First-principles data

Within HSE06@PBE, Al7PAs6 (space group Imm2, #44) (biaxial ε∥ = +1%, (001) plane) is found to have a calculated lowest direct bandgap of 2.135 eV.
A sheet of PtTe2 (platinum ditelluride) was studied in HSEsol, where its calculated lowest direct bandgap equals 1.500 eV.